First-principles data

Crystal  Space group  Case  Functional  Remark  Result
gaseous Fe(thd)3  -  thd: 2,2,6,6-tetramethyl-3,5-heptanedionato  r2SCAN-D4//PBE0-D3(BJ)  a ground state's spin is unsure  energy of the doublet relative to the sextet 12.7 kJ/mol; energy of the quartet relative to the sextet 56.7 kJ/mol
L10 PtCd  -  r2SCAN structure  LAK + Boltzmann transport with a constant mean free path  not checked against measurements  [ρ(B) − ρ(0)]/ρ(0) (orbital, B ⊥ J, mean of three axes, Bλ = 100 T nm) 0.46 %; [ρ(B) − ρ(0)]/ρ(0) (orbital, B ⊥ J, mean of three axes, Bλ = 1000 T nm) 17 %; longitudinal orbital magnetoresistance Δρ/ρ at Bℓ = 100 T nm, averaged over three axes 0.097 %; longitudinal orbital magnetoresistance Δρ/ρ at Bℓ = 1000 T nm, averaged over three axes 2.0 %
O at an interstitial site in amorphous In-Ga-Zn oxide (In:Ga:Zn = 10:1:1 at. ratio)  -  at a site where it rests at charge 0 as a peroxide ion, with O bonded to In at 2.28 Å, In at 2.28 Å, and O bonded to Ga at 1.92 Å, In at 2.23 Å, In at 2.60 Å  DFT-r2SCAN  a learned potential made the glass; not checked against measurements, and a related check on crystals missed; the RPA puts such levels lower in energy; one site in one model; includes a lasting rearrangement of the glass  (-2/0) thermodynamic transition level below the conduction band edge 0.47 eV
a-InGaZnO4 (low density, 5.24 g/cc)  -  O atom (bonded to 1 In and 2 Ga at 1.87 to 2.07 Å), defect-free, quenched sample 6  DFT-r2SCAN  such values missed their lab check; a learned potential made the glass  ¹⁷O quadrupolar coupling constant C_Q 4.88 MHz; asymmetry parameter η of the electric field gradient tensor 0.32
H replacing O in amorphous Al2O3 between molybdenum (110) electrodes  -  0.9 Å from the electrode's outer plane at interface 1, at a site bonded to 1 Al + 3 Mo, 8.9×10¹³ per cm²  DFT-HSE06  one site in one model; the defect moves or rebonds away from this site; includes a wider rearrangement of the stack; another form of the defect shifts it differently; only its sign was checked against measurements  shift of the metal/oxide barrier for electrons (positive toward higher effective work function) -0.12 eV
bare Mo(110)  -  Mo(CO)6 adsorbed on a full inhibitor layer of 1-octanethiol (bound by OctSH → C8H17S* + ½ H2; 5.9 per nm²), 1.54 nm² cell  r2SCAN+rVV10  -  smallest separation between an O atom of the molecule and an H atom of an inhibitor 2.61 Å; h(Mo) of the precursor above the uppermost heavy atom of the unperturbed layer 3.9 Å; net Bader charge of the adsorbed molecule -0.07 e
anatase TiO2:Zr (1 Zr_Ti per 8 f.u.)  -  (101) film at 0% biaxial strain, space group P-42m, the ideal anatase cell's axes  DFT-PBEsol  the same calculation in r2SCAN+rVV10 missed its lab check; r2SCAN+rVV10 missed a lab check of how strain shifts anatase's soft mode  soft-mode frequency (E ∥ a) 88 cm^-1; b-axis soft-mode frequency 87 cm^-1; soft-mode frequency ω_s in the c direction 295 cm^-1; soft-mode dielectric strength normalised to the sum over all polar phonons (E ∥ a) 0.36; soft-mode fraction of the ionic dielectric constant along b 0.36; soft-mode dielectric strength normalised to the sum over all polar phonons (E ∥ c) 0.46
GaMe3 adsorbed on bare C54-TiSi2(001)  -  coverage 0.64 per nm², intact  r2SCAN+rVV10  the thin slab distorts; the surface is metastable, as it has a lower form; at best metastable, as a reacted form is lower in r2SCAN+rVV10  energy cost of deforming the surface to its adsorbed geometry 0.28 eV; adsorbate contribution to the deformation energy 0.88 eV; interaction energy of adsorbate and substrate frozen in their adsorbed geometries -2.71 eV; E_c^nl contribution to E_ads -0.45 eV
oxidation of the Ge–Si bond in the SiGe cluster model GeH(SiH3)F-SiH3 by HO2⁻ in water  -  3 further explicit waters, etchant at 1 mol/L, multistep oxidation  LC-ωPBE-D3(BJ)/SMD//B3LYP-D4  this method missed its lab check; the vibrations don't confirm a saddle  Gibbs energy of the second transition state relative to the separated reactants (Si-O forms and Ge-O breaks, 25 °C) 23.9 kJ/mol
the reaction AlCpI* → Al(Cp)* + I* on Al-terminated γ-TiAl(110)  -  -  rev-vdW-DF2  this method missed its lab check; the top lies below the separated reactants or products  energy barrier for the surface reaction from the adsorbed initial state 0.07 eV
F_O defect in a-In-Ga-Zn-O with a cation ratio of In:Ga:Zn = 1:2:1  -  at an O site originally bonded to Ga at 1.95 Å, Ga at 1.98 Å, Zn at 2.03 Å, In at 2.16 Å, Fermi level at the conduction band minimum, against ½F2 and ½O2  HSE06 (relaxed in HSE06)  a learned potential made the glass; not checked against measurements; one site in one model; the ion has left its site, so it's more like an interstitial near a neutral vacancy  defect formation energy E^f[X^q] for q = -1 0.63 eV
aqueous oxidation of the Si-H bond of Si(SiH3)(CH3)(OH)-H (a cluster model of silicon with carbon) by H2O2  -  3 further explicit waters, etchant at 1 mol/L, multistep oxidation  r2SCAN-D4/SMD//B3LYP-D4  this method missed its lab check  ΔG‡(25 °C, largest rise from reactants or any earlier minimum) 81.4 kJ/mol; log10 k (Eyring, per bond, k in s⁻¹, 25 °C, 1 M etchant) -1.5
Y2Mo3Si4  P21/c  r2SCAN structure, axes c < a < b  LAK  -  constant-mean-free-path ρλ (harmonic mean over the three principal axes) 57.5 ×10⁻¹⁶ Ω m²
O vacancy with added SH near the a-Al2O3/a-InGaZnO4 interface  -  0.6 Å into the amorphous Al2O3 from interface 1  HISS  one site in one model; the passivant doesn't stay bonded at the defect; includes a wider rearrangement of the stack; an unsure charge correction; the same calculation in HSE06 missed its lab check  +4/+3 trap level above the valence band edge of amorphous InGaZnO4 1.77 eV
Fe on In's site with added H near the interface of amorphous Al2O3 on bixbyite In2O3(001)  -  3.7 Å into the bixbyite In2O3 from interface 1  DFT-r2SCAN  one site in one model; one charge is only metastable; the same calculation in HSE06 missed its lab check  thermodynamic charge transition level ε(+1/0) above the valence-band maximum of bixbyite In2O3 2.26 eV
bare TiN(100)  -  inhibitor layer of trimethoxy(propyl)silane (bound by Si(nPr)(OMe)3 → SiC5H13O2* + CH3O*), 1.78 nm² cell  optB88-vdW//r2SCAN+rVV10  r2SCAN+rVV10 missed its lab check on layers' densities and losses; its electronic state is in doubt  number of molecules per unit area at saturation (until sites run out or further molecules gain over 0.5 eV less than the first) 1.7 molecules per nm²
cubic tantalum (Ta)  Im-3m  unsupported (110) film with a thickness of 0.7 nm, made, 3 atomic layers  DFT-r2SCAN  -  electronic density of states at the Fermi energy, N(E_F) 1.28 states/(eV atom)
alpha-quartz SiO2  P3221  Pd on Si's site  r2SCAN with HSE06 band edges  less sure for a partly filled d or f shell; an unsure finite-size correction; the host's gap may be too narrow  (-3/-2) thermodynamic transition level above the valence band edge 7.19 eV; (-3/-2) thermodynamic transition level below the conduction band edge 0.60 eV; (-4/-3) thermodynamic transition level above the valence band edge 7.48 eV; (-4/-3) thermodynamic transition level below the conduction band edge 0.31 eV
otherwise H-covered 4H-SiC(000-1)  -  reaction H(g) + CH3* → CH4(g) (abstraction by a radical) at a surface C atom, a neighbouring C bears H, 0.98 nm² cell  HSE06-D3(BJ)//r2SCAN+rVV10 with a CCSD(T) cluster correction  not checked against measurements  energy change on reactant adsorption (adsorbed minus separated) 0.00 eV; reaction energy after byproduct desorption, relative to the separated reactants -0.89 eV; reaction energy ΔE_r before product desorption, referenced to the separated reactants -1.05 eV; desorption energy E_des of the gaseous product 0.16 eV
a 2-atom Ir cluster on Si(100)-(2×1), with one F on each dimer atom  -  lowest form found, including any reaction with the surface  rev-vdW-DF2  the same calculation in r2SCAN+rVV10 missed its lab check; an atom lies within the surface; it reacts with the surface, and a lower structure may well be missing  E_b/n relative to isolated adatoms (positive = attractive) 0.16 eV; per-atom energy with the bulk metal as zero 1.35 eV; average binding energy per atom of the supported cluster, free-atom reference (positive = bound) 6.36 eV
gas-phase reaction Ge(NEt2)4 → Ge(NHEt)(NEt2)3 + C2H4  -  -  transition-state theory on ωB97M(2)//PBE0-D3(BJ)  not checked against measurements  log10 k∞ (s⁻¹) at 200 °C -17.0; log10 k∞ (s⁻¹) at 300 °C -11.7; log10 k∞ (s⁻¹) at 400 °C -8.0
adsorbed CH3C(CH3)O on W(110)  -  -  optB88-vdW//rev-vdW-DF2  the same calculation in rev-vdW-DF2 missed its lab check  adsorbate binding energy (negative = attractive) -1.97 eV; reaction energy to form it from the gases CH4, H2O and H2 0.85 eV
amorphous SiOₓ with x = 1.75 (modelled as Si40O70)  -  reaction Si-O + H2O → Si-OH + H-O of one molecule with one Si-O bond, at one 1.64 Å bond picked for a low transition state and for a low product, with the attacked Si bonded to 3 O and 1 Si, and the leaving O to 2 Si at an angle of 139° to the bond, with the molecule beside it, before it reacts  r2SCAN+rVV10  the glass is a bond-switching model  net atomic charge on the attacked Si (Bader) 2.70 e; AIM charge on the departing oxygen atom -1.63 e; AIM charge on the oxygen atom from the reactant molecule -1.24 e; Bader effective charge of the H atom that undergoes transfer 0.62 e
gas-phase insertion reaction of SiH2 with Si(CH3)4 giving CH3SiH2Si(CH3)2CH3  -  -  ωB97M-V//ωB97X-D3(BJ)  -  enthalpy of reaction at 298 K -205.2 kJ/mol; Gibbs free energy change for the reaction at 100 °C and 1 bar -155.9 kJ/mol; Gibbs free energy change for the reaction at 200 °C and 1 bar -141.9 kJ/mol; Gibbs free energy change for the reaction at 300 °C and 1 bar -127.9 kJ/mol; Gibbs free energy change for the reaction at 400 °C and 1 bar -114.0 kJ/mol